Within DFT-r2SCAN, 4H-germanium (101̄0) [#194] (10.4 Å film, hydrogen-capped) is found to have a surface energy relative to the bulk and H2 molecules of 0.311 J/m².